Simulation summary

Within r2SCAN+rVV10, monoclinic La$_6$GeAs$_2$Te$_3$ (C2/m, monoclinic) is found to have an elastic constant C$_{11}$ of 144 GPa, an elastic constant C$_{12}$ of 20.5 GPa, an elastic constant C$_{13}$ of 26.4 GPa, an elastic constant C$_{22}$ of 111 GPa, an elastic constant C$_{23}$ of 60.9 GPa and an elastic constant C$_{33}$ of 103 GPa.
monoclinic Y$_6$Sb$_2$AsSe$_3$ (C2/m, monoclinic) was studied in r2SCAN+rVV10, where its elastic constant C$_{11}$ equals 165 GPa, its elastic constant C$_{12}$ equals 27.3 GPa, its elastic constant C$_{13}$ equals 29.1 GPa, its elastic constant C$_{22}$ equals 137 GPa, its elastic constant C$_{23}$ equals 68.0 GPa and its elastic constant C$_{33}$ equals 132 GPa.
Within r2SCAN, tetragonal MnPt$_4$Zn$_3$ (I4/mmm, tetragonal) is found to have an elastic constant C$_{11}$ of 268 GPa, an elastic constant C$_{12}$ of 148 GPa, an elastic constant C$_{13}$ of 162 GPa, an elastic constant C$_{33}$ of 232 GPa, an elastic constant C$_{44}$ of 88.8 GPa and an elastic constant C$_{66}$ of 107 GPa.
Ti5MoFe4 (P4/mmm) was studied in r2SCAN, where its elastic constant C$_{11}$ equals 349 GPa, its elastic constant C$_{12}$ equals 136 GPa, its elastic constant C$_{13}$ equals 117 GPa, its elastic constant C$_{33}$ equals 351 GPa, its elastic constant C$_{44}$ equals 75.0 GPa and its elastic constant C$_{66}$ equals 72.7 GPa.
Within r2SCAN, monoclinic Ba$_4$SrAg (P2$_1$/m, monoclinic) (remark: elastically unstable) is found to have an elastic constant C$_{11}$ of 19.3 GPa, an elastic constant C$_{12}$ of 6.2 GPa, an elastic constant C$_{13}$ of 6.0 GPa, an elastic constant C$_{22}$ of 17.2 GPa, an elastic constant C$_{23}$ of 6.5 GPa and an elastic constant C$_{33}$ of 19.6 GPa.
tetragonal MoFeNiRh (I-4m2, tetragonal) was studied in r2SCAN, where its elastic constant C$_{11}$ equals 300 GPa, its elastic constant C$_{12}$ equals 210 GPa, its elastic constant C$_{13}$ equals 180 GPa, its elastic constant C$_{33}$ equals 396 GPa, its elastic constant C$_{44}$ equals 132 GPa and its elastic constant C$_{66}$ equals 183 GPa.
Within r2SCAN, monoclinic Ti$_3$O$_3$N$_2$ (Cm, monoclinic) is found to have an elastic constant C$_{11}$ of 326 GPa, an elastic constant C$_{12}$ of 159 GPa, an elastic constant C$_{13}$ of 94.9 GPa, an elastic constant C$_{22}$ of 375 GPa, an elastic constant C$_{23}$ of 146 GPa and an elastic constant C$_{33}$ of 354 GPa.
Within r2SCAN, beta-K2SO4-type caesium selenate (Pnma, orthorhombic) is found to have an elastic constant C$_{11}$ of 42.0 GPa, an elastic constant C$_{12}$ of 16.9 GPa, an elastic constant C$_{13}$ of 16.4 GPa, an elastic constant C$_{22}$ of 39.5 GPa, an elastic constant C$_{23}$ of 16.5 GPa and an elastic constant C$_{33}$ of 39.8 GPa.
triclinic iron(III) molybdate (P-1, triclinic) was studied in r2SCAN+U, where its elastic constant C$_{44}$ equals 34.5 GPa, its elastic constant C$_{55}$ equals 24.3 GPa, its elastic constant C$_{66}$ equals 25.0 GPa, its elastic constant C$_{14}$ equals -2.2 GPa, its elastic constant C$_{15}$ equals 20.7 GPa and its elastic constant C$_{16}$ equals -7.3 GPa.
monoclinic NbV$_2$S$_6$ (C2/m, monoclinic) was studied in r2SCAN+rVV10, where its elastic constant C$_{46}$ equals 25.9 GPa.
Within r2SCAN, Sc6Sb2Te3Se (C2/m) is found to have an elastic constant C$_{11}$ of 143 GPa, an elastic constant C$_{12}$ of 28.0 GPa, an elastic constant C$_{13}$ of 31.4 GPa, an elastic constant C$_{22}$ of 120 GPa, an elastic constant C$_{23}$ of 61.5 GPa and an elastic constant C$_{33}$ of 116 GPa.
Within r2SCAN, VRh5Al4 (P4/mmm) is found to have an elastic constant C$_{11}$ of 361 GPa, an elastic constant C$_{12}$ of 88.3 GPa, an elastic constant C$_{13}$ of 184 GPa, an elastic constant C$_{33}$ of 280 GPa, an elastic constant C$_{44}$ of 128 GPa and an elastic constant C$_{66}$ of 114 GPa.